First-principles data

At the DD-RSH-CAM level, C incorporated on the As sublattice (CAs) in As22 Ba13 Si6 Sn8 (I-42m, tetragonal) (at (x, y, z) = (0.19, 0, 0.5), Wyckoff 8g) (remark: further charges may be stable) shows a transition level above valence band (0/-1) of 0.23 eV and a transition level below conduction band (0/-1) of 0.95 eV.
At the DD-RSH-CAM level, N incorporated on the O sublattice (NO) in double perovskite Ba2CaTeO6 shows a transition level above valence band (+1/0) of 2.53 eV, a transition level below conduction band (+1/0) of 4.36 eV, a transition level above valence band (0/-1) of 3.60 eV and a transition level below conduction band (0/-1) of 3.29 eV.
According to hybrid DFT (HSE06), Co incorporated on the Zr sublattice (CoZr) in Mg6 O8 Zr1 (Fm-3m, cubic) (remark: The perfect crystal gains by a distortion that a defect or a carrier set off in another calculation, so it is probably unstable at 0 K, and these numbers are for the undistorted form) has a transition level above valence band (+1/0) of 0.34 eV, a transition level below conduction band (+1/0) of 5.88 eV, a transition level above valence band (0/-1) of 2.02 eV, a transition level below conduction band (0/-1) of 4.19 eV, a transition level above valence band (-1/-2) of 4.44 eV and a transition level below conduction band (-1/-2) of 1.77 eV.
According to r2SCAN with HSE06 band edges, Cl incorporated on the O sublattice (ClO) in Ag4 O4 Si1 (P4_2/n, tetragonal) (remark: further charges may be stable) has a transition level above valence band (+1/0) of 1.71 eV and a transition level below conduction band (+1/0) of 0.14 eV.
At the r2SCAN+rVV10 with HSE06 band edges level, Te incorporated on the As sublattice (TeAs) in As2 Cd1 (I4_122, tetragonal) (remark: further charges may be stable) shows a transition level above valence band (+1/0) of 0.92 eV and a transition level below conduction band (+1/0) of 0.01 eV.
According to DD-RSH-CAM, antisite Ag on the Ga sublattice (AgGa) in alpha-AgGaO2 (R-3m, rhombohedral) has a transition level above valence band (+1/0) of 0.30 eV, a transition level below conduction band (+1/0) of 2.33 eV, a transition level above valence band (0/-1) of 1.72 eV and a transition level below conduction band (0/-1) of 0.91 eV.
At the hybrid DFT (HSE06) level, a vacant Te site (VTe) in Se1 Te1 Zn2 (P-4m2, tetragonal) shows a transition level above valence band (+2/0) of 0.93 eV, a transition level below conduction band (+2/0) of 1.06 eV, a transition level above valence band (0/-2) of 1.66 eV and a transition level below conduction band (0/-2) of 0.32 eV.
At the hybrid DFT (HSE06) level, In on Si's site next to interstitial Si in diamond cubic Si (Fd-3m) (remark: at or just beyond a band edge in HSE06) shows a transition level above valence band (0/-1) of 1.20 eV and a transition level below conduction band (0/-1) of -0.06 eV.
According to DD-RSH-CAM, Ru incorporated on the Sr sublattice (RuSr) in cubic perovskite SrTiO3 (remark: further charges may be stable; The perfect crystal gains by a distortion that a defect or a carrier set off in the larger supercell, so it is probably unstable at 0 K, and these numbers are for the undistorted form) has a transition level above valence band (+4/+3) of 0.68 eV, a transition level below conduction band (+4/+3) of 3.58 eV, a transition level above valence band (+3/+2) of 0.83 eV, a transition level below conduction band (+3/+2) of 3.43 eV, a transition level above valence band (+2/+1) of 1.96 eV and a transition level below conduction band (+2/+1) of 2.30 eV.
According to DD-RSH-CAM, a vacant N site (VN) in N2 Sr2 Zn1 (I4/mmm, tetragonal) (remark: further charges may be stable) has a transition level above valence band (+1/0) of 1.97 eV and a transition level below conduction band (+1/0) of 0.02 eV.
At the hybrid DFT (HSE06) level, interstitial H in Zn4BeS5 (I-4m2) shows a transition level above valence band (+1/-1) of 2.21 eV and a transition level below conduction band (+1/-1) of 1.54 eV.
At the r2SCAN+rVV10 with HSE06 band edges level, interstitial Mg in 2H-WS2 (P63/mmc) (remark: further charges may be stable) shows a transition level above valence band (+2/+1) of 1.24 eV, a transition level below conduction band (+2/+1) of 0.34 eV, a transition level above valence band (+1/0) of 1.46 eV and a transition level below conduction band (+1/0) of 0.12 eV.